Within PBEsol, monoclinic Al3As4P2Sb3 (space group Cm) is found to have a density of 4.726 g/cm³, a mean distance to the nearest neighbour of 2.483 Å, a lattice constant a of 15.30 Å, a lattice constant b of 4.004 Å, a lattice constant c of 9.730 Å and a β of the conventional cell of 107.7 °. Within PBE+D3(BJ), a 2D sheet of monoclinic HfSe2Te2Zr (space group Cm) (layer count 1) is found to have a work function of 4.81 eV. monoclinic Al7As2InP4Sb2 (space group Cm) was studied in PBE (remark: doubtful: it includes the strain energy of another functional's geometry), where its energy of mixing from In4P2AsSb and Al4P2AsSb in the Pm structure equals 5.831 meV/atom. Within r2SCAN, orthorhombic Ni3Sn (100) (space group Pmmn) (film thickness 10.5 Å) is found to have a surface energy of 1.58 J/m². rock-salt scandium mononitride (110) (space group Fm-3m) (film thickness 12.7 Å) was studied in LDA, where its electron affinity equals 3.55 eV. A neutral vacant N site (site 2 of 2) in trigonal MoN2Ta (space group P-3m1) (32 atoms per supercell, pure elements as reference) was studied in PBE, where its formation energy equals 2.31 eV. Within PBEsol, rhombohedral Cl12Cs3In2Li2Rb (space group R3m) is found to have a formation energy of -1.71 eV per atom. Within MS2, Zn incorporated on the Cu sublattice in tetragonal Cr2CuSe4 (space group I41/amd) (1/4 substitution) (remark: doubtful: it includes the strain energy of another functional's geometry) is found to have a substitution energy of -0.99 eV.